Computed values

N2H4* → NH2NH* + H* on Ru(0001) precovered with 9.8 CO/nm², cell cross-section 1.02 nm^2 by rev-vdW-DF2 (remark: not checked against measurements) -> reaction energy E_rxn, non-interacting separate adsorbates -0.48 eV
SiO2/GaN (polar faces), O atom (bonded to 4 Ga at 1.91 to 2.08 Å; 0.2 Å from the defect's centre; 1.4 Å into the GaN from the interface at the Ga face (0001) of GaN) at an N vacancy (charge +3; 1.3 Å into the GaN from the interface at the Ga face (0001) of GaN) in a stack by PBEsol ΔSCF on HSE06 geometries (remark: atoms' shifts narrowly missed their lab check; one small model of the interface; includes a wider rearrangement of the stack; atoms move off their sites; includes this model's interface dipole; not converged with the cell's size) -> O 1s CLS vs. mean BE inside defect-free a-SiO2 1.21 eV, O 1s core-level shift in the initial-state approximation, relative to the average for atoms inside the amorphous SiO2 in the absence of the defect 3.26 eV
Ti,C-codoped wurtzite Al0.67Sc0.33N with 8.33% of the cation sites occupied by Ti and 8.33% of the anion sites by C, zero stress, single Al28Sc16Ti4C4N44 SQS, homogeneous polarization switching via the nonpolar h-BN-like phase by PBEsol (remark: not checked against measurements) -> switching barrier E_b 35.6 meV per formula unit, energy difference between the reversed and initial states at fixed dopant positions 22.3 meV per formula unit, ferroelectric polarization P_s along c, half of the total reversal 2P_s 94.5 μC/cm²
C (Fd-3m), (310) surface, 1×1 surface supercell, 18.0 Å slab, relaxed, split-plane cleavage (one atomic plane shared by both halves), C site 0.82 Å under the top atom by r2SCAN -> outward relaxation relative to the bulk-terminated position -0.04 angstrom, in-plane shift Δr_∥ from the bulk lattice site 0.17 angstrom, Bader effective charge Q 0.00 e, nearest-neighbor C-C distance 1.41 angstrom
Cl2 on aminated m-HfO2(001) with 3.8 nm⁻² of bridging NH2 and 3.8 nm⁻² of bridging OH, coverage 0.95 × 10¹⁴ cm⁻², molecular state by RPBE-D3//r²SCAN+rVV10 (remark: not checked against measurements; the surface is metastable, as it has a lower form; at best metastable, as a reacted form is lower in r2SCAN+rVV10; a bond of the surface opens) -> adsorption energy (negative if bound) -0.56 eV
β-Si3N4(0001) facet functionalized with F at 6.0/nm² and NH at 6.0/nm², reaction Si* + F* + H2O(g) → Si(OH)* + HF(g) at a top Si atom (originally bonded to 3 N and 1 F), 1.50 nm^2 surface supercell by rev-vdW-DF2//r²SCAN+rVV10 (remark: not checked against measurements) -> reaction energy of the ligand's uptake 0.39 eV
Pd_2 on the α-cristobalite SiO2(101) surface, surface F concentration 4.9 nm⁻², most stable cluster geometry obtained, surface reaction not included by r²SCAN+rVV10 (remark: this method missed its lab check; an atom lies within the surface) -> E_b = [n E_adatom/slab − E_cluster/slab − (n − 1) E_slab]/n 0.34 eV, energy to remove one atom from the cluster as an isolated adatom 0.69 eV
2H-MoS2 (P63/mmc), F on S's site next to O on S's site, 2H polytype, at the measured lattice, charge +1, C3v symmetry by r2SCAN -> mean O–Mo distance (defect O to 3 Mo neighbours) 2.036 angstrom, mean F–Mo distance (defect F to 3 Mo neighbours) 2.213 angstrom, total spin magnetic moment 0 Bohr magnetons
the reaction (CH3)3CNH2* → CH3C(CH2)(CH3)NH2* + H* on Rh(111) precovered with 3.0 PF3 per nm², 1.01 nm² cell by rev-vdW-DF2 (remark: this method missed its lab check on clean surfaces' barriers) -> E_TS − E_IS, with the adsorbed reactant as initial state 0.81 eV, ΔE_TS relative to the clean surface (gas-phase reference for both) -0.07 eV
Re-for-Ti substitution in amorphous Ti42Si8N50, averaged over sites by RPBE on r²SCAN geometries (remark: not checked against measurements; a learned potential made the glass; the electronic state varies in some hops; sites were chosen for an easy hop of the host's atom) -> migration energy for exchange with a neighbouring Ti vacancy 1.52 eV
Ti at the Rh(111)/bilayer graphene coincidence interface, solute substituted into the most highly compressed Rh site, one per 0.81 nm², 13:16 surface cells matched, rotation angle 13.9°, graphene strains -1.6% and -1.6% by r²SCAN+rVV10 (remark: not checked against measurements; an idealized interface, with no sites tried inside the graphene) -> energy change on moving the solute from a substitutional site in bulk Rh to the segregation site -0.46 eV
AlN(10-10) with all Al on-top sites singly occupied by OH and all N on-top sites by H, gain peak (mostly the rock of CH3 bonded to N; the lower in wavenumber of 2 such) in the infrared difference spectrum (after less before, reacting groups only, field normal to the surface, 20 cm-1 line width) of the step O-H* + Hf(NMe2)4 → O-Hf(NMe2)3* + HNMe2, supercell cross-section 0.9 nm² by r²SCAN+rVV10 (remark: noisy force constants; the product may have lower forms) -> harmonic wavenumber 1079 1/cm
rupture of the Si–N bond of Si(NH2)F2-N(SiH3)2 (a molecular model of silicon nitride) by the OH⁻ anion together with the N(CH3)4⁺ cation in water, with 3 extra water molecules treated explicitly, 1 mol L⁻¹ preassembled etchant, via an associative pathway by r²SCAN-D4/SMD//B3LYP-D4 (remark: this method missed its lab check) -> free energy of the pre-reaction complex with respect to the isolated reactants at 25 °C 23.8 kJ/mol, Gibbs energy of activation for TS1 measured from the separated reactants (Si-O formation and H transfer, 25 °C) 38.4 kJ/mol, relative Gibbs energy of intermediate 1 (adduct, 25 °C, separated reactants = 0) -53.3 kJ/mol, Gibbs free energy of TS2 (Si–O bond formation and 2 H transfers) relative to the separated reactants at 25 °C 5.7 kJ/mol, ΔG(IM2) relative to isolated reactants (adduct, T = 25 °C) -54.8 kJ/mol, G_rel of the 3rd intermediate (adduct, T = 25 °C, zero at isolated reactants) -6.1 kJ/mol
corner-site Si(OH)-Si bond of a Si10 cluster model of H-terminated Si(111), oxidized in water by a H2O2 + HCl mixture, explicit solvation +3 H2O, 1 M etchant, components pre-bound, alternative to the lowest path located, one-step oxidation by LC-ωPBE-D3(BJ)/SMD//B3LYP-D4 (remark: this method missed its lab check) -> ΔG‡ at 25 °C (maximum rise in G from the reactants or any prior minimum) 162.3 kJ/mol
gaseous CrO3, name: chromium trioxide by B2GP-PLYP-D3(BJ)//ωB97X-D3(BJ) (remark: not checked against measurements; the double hybrid and the other functionals disagree; spin-contaminated; this method's vertical and adiabatic electronic energies are in an impossible order, so at least one is poor) -> electron affinity at the fixed neutral geometry 2.19 eV, negative-ion vertical detachment energy 1.66 eV
amorphous InGaZnO4 (cooled at 270 K/ps), O atom (of a hydroxyl; neighbours Ga at 1.88 Å (which has 4 O), In at 2.24 Å (6 O), Zn at 2.25 Å (5 O); H at 1.001 Å; 1.0 Å from the defect) at interstitial H (charge +1; as a hydroxyl; nearest metals Ga at 2.3 Å, Ga at 2.7 Å, Zn at 2.7 Å, In at 2.8 Å and Zn at 3.0 Å), 1 eV broadening, energy scale calibrated to ZnO's measured peak by r²SCAN with half a core hole (remark: such values missed their lab check; a learned potential made the glass) -> onset energy of the oxygen K-edge NEXAFS spectrum at the 0.25 Mb level 533.79 eV, center of mass of the O K-edge XAS spectrum between 528 and 548 eV 540.29 eV, oxygen K-edge absorption peak energy (1st of 3 peaks) 536.0 eV, position of the 2nd of 3 oxygen K-edge absorption peaks 539.4 eV, E_peak (O K-edge absorption, peak 3 of 3) 541.5 eV